Calculated properties

compound	symmetry	case	method	result
monoclinic Rb3As2(110)	C2/c	6.3 Å thick	N12	work function 1.54 eV
SnGe5SeTe5	P1	Cu substituting for Sn, 1 in 4	DFT-PBEsol	lattice constant a 4.122 Å; lattice constant b 7.230 Å; lattice constant c 11.30 Å; change in volume per atom -1.349 %